Simulation summary

Within PBEsol, cubic Li3Cd (Fm-3m) is found to have a volume of 17.8 Å³ per atom. Within LDA, tetragonal K5Cl4I (P4/mmm) (remark: doubtful: it includes the strain energy of another functional's geometry) is found to have an energy of formation of -1.89 eV per atom.